With r2SCAN+rVV10, against HSE06's band edges, we obtain for the carbon interstitial (Cᵢ) in tetradymite-type Bi₂Te₂Se a position of the defect's donor level below E_CBM of 0.27 eV and a depth of the deepest CTL from the closest band edge of 0.27 eV.
Calculations on a silicon antisite on the lutetium site (Si_Lu) in X2-LSO [C2/c, #15] with r2SCAN, against HSE06's band edges yield a position of the defect's donor level below E_CBM of 2.03 eV, an acceptor CTL w.r.t. VBM of 4.43 eV and a depth of the deepest CTL from the closest band edge of 2.03 eV.